First-principles data

- Ni2CoF6 (space group P42/mnm): HSE06 computed band gap 5.1 eV
- Pd2MgLa2 (space group P4/mbm, #127): r2SCAN computed band gap 0.0 eV
- HgTl2GeTe4 (space group I-42m, #121): HSE06 computed band gap 0.4 eV
- Lu3SbF12 (space group Pm, #6): r2SCAN computed band gap 5.7 eV
- Li4VO4F (space group Cc): HSE06 computed band gap 5.8 eV
- Au3Cs2P2H (space group R-3m, #166): HSE06 computed band gap 1.9 eV
- Cs2MgF4 (space group I4/mmm): HSE06 computed band gap 8.6 eV
- Ca2Pt2Zn (space group C2/c): r2SCAN computed band gap 0.0 eV
- Ti4KC3O2 (space group R-3m, #166): r2SCAN computed band gap 0.0 eV
- NaBrF2 (space group C2/m, #12): HSE06 computed band gap 3.6 eV
- Mo2W3Se6Cl6 (space group P31m, #157): r2SCAN+rVV10 computed band gap 1.3 eV
- Zn3Cu4 (space group R-3m, #166): r2SCAN computed band gap 0.0 eV